Computed values

Compound  Space group  Functional  Result
hexagonal RuNb3Ti2  P63/mmc  DFT-r2SCAN  reflectivity at 450 nm 54 %; reflectivity at 550 nm 56 %; reflectivity at 633 nm 62 %; reflectivity at 650 nm 63 %
tetragonal barium tungsten oxide  -  DFT-HSE06  calculated energy gap 6.3 eV